DFT results

| Formula | Method | Remark | Result |
|---|---|---|---|
| Ga2AsP(001)/Bi interface | r2SCAN with HSE06 band edges | this method failed a lab check: a barrier's change between two contacts on one III–V crystal; this method failed a lab check: a barrier's change between two nitrides or other such compounds on Si or Ge | electron barrier 1.00 eV; hole barrier 0.80 eV |
| TiAl(110) (P4/mmm)/Al2O3(100) (C2/m) contact | r2SCAN+rVV10 with HSE06 band edges | this method failed a lab check: a barrier's change between two metals on one substrate | electron barrier 1.63 eV; hole barrier 5.01 eV |
| I4/mmm In(110) on P-31m BaSb2O6(10-12) | r2SCAN+rVV10 with HSE06 band edges | this method failed a lab check: a barrier's change between two metals on one substrate | electron barrier 0.88 eV; hole barrier 3.99 eV |
| ZnSe(110)/TiIr interface | r2SCAN with HSE06 band edges | this method failed its lab check | electron barrier 0.85 eV; hole barrier 1.44 eV |
| Pd2Si(10-10) (P-62m)/InGaSb2(100) (P-4m2) [zincblende (110)] contact | r2SCAN+rVV10 with HSE06 band edges | this method failed a lab check: a barrier's change between two metals on one substrate | electron barrier -0.11 eV; hole barrier 0.22 eV |
| GaN–Al0.9Si0.1O1.13N0.28 interface | r2SCAN with hybrid band edges | a learned potential made the glass; this method failed a lab check: barrier for electrons | electron barrier 2.306 eV |
| MgAu(100) (Pm-3m)/GeO2(10-11) (P3121) contact | r2SCAN+rVV10 with HSE06 band edges | this method failed a lab check: a barrier's change between two metals on one substrate | electron barrier 0.22 eV; hole barrier 5.22 eV |
| TiZn3 on GaAs(001) | r2SCAN with HSE06 band edges | this method failed its lab check | electron barrier 0.40 eV; hole barrier 0.83 eV |